Calculated properties

r2SCAN predicts that Sr2NiMoO6 (I4/m) has a me* of 1.20 m₀.

optB88-vdW predicts that a 2D slab of ordered AlSe0.5S0.5 has a me* of 0.55 m₀.

PBEsol gives ordered AlAs0.75Sb0.25 (Amm2, no. 38) a me* of 0.14 m₀.

PBEsol gives GeSi2O6 (C2) (+1.6% biaxial strain in the (001) plane) a me* of 0.54 m₀.

PBEsol gives octalithium stannate (R-3, no. 148) ((10-10) in-plane biaxial strain of -1%) a me* of 0.61 m₀.

r2SCAN predicts that InN3ScY (P3m1, no. 156) (+3.6% [11-20]/[0001] shear strain) (remark: doubtful) has a me* of 0.50 m₀.

PBEsol predicts that ClO8Pb2Se2V (P21, no. 4) (at 2 GPa) has a me* of 2.05 m₀.

PBEsol gives CdO4SnZn (Pmma, no. 51) a me* of 0.14 m₀.